Formula  System  Functional  Remark  Result
chlorine-terminated Si(001)-2×1 surface  reaction BH3(g) + Cl* → BH2* + HCl(g) (exchange with a surface group; the two bonds swap partners) at a surface Si atom, 2.36 nm² cell  r²SCAN+rVV10  not checked against measurements  barrier height ΔE‡ referenced to the adsorbed reactant state 1.77 eV; transition-state energy relative to the separated reactants 1.56 eV; backward activation energy from the adsorbed product complex 1.28 eV; overall energy barrier including desorption (largest rise from any state to a subsequent one) 1.77 eV
amorphous SiO2 with 4.1 Si-CH3 per nm²  etch step (*O)3Si(CH3) + HCl(g) → (*O)3SiCl + CH4(g) (HCl replacing CH3), at the Si that starts bonded to O at 1.62, O at 1.64, O at 1.67 and C at 1.85 Å, whose 1.85 Å bond breaks, 1.45 nm² cell  HSE06-D3(BJ)//r²SCAN+rVV10 with a CCSD(T) cluster correction  r2SCAN+rVV10 missed its lab check on barriers; may include the release of crowding strain; one patch of a glass that a learned potential made; one site of one small amorphous model  ΔE‡ relative to the adsorbed reactants 2.23 eV; transition-state energy relative to the separated reactants 1.93 eV; backward barrier from the surface-bound products 3.19 eV